Computed values

| compound | space group | method | result |
|---|---|---|---|
| Cs1 Hf1 K1 S3 | #15 | r2SCAN+rVV10 | hole effective mass at 12° from the c axis 0.77 m₀; mh at 12° to the (100) plane normal 1.8 m₀ |
| Li3Bi2NpSe6 | C2/m | r2SCAN | number of electrons in occupied 6s states per Bi atom 2.0; bismuth 6s band centre (filled states only, valence band top at zero) -10.67 eV; number of electrons in occupied 6p states per Bi atom 2.2; number of electrons in occupied 6d states per Np atom 1.9; number of electrons in occupied 5f states per Np atom 4.2; neptunium 5f band centre (filled states only, valence band top at zero) -0.34 eV |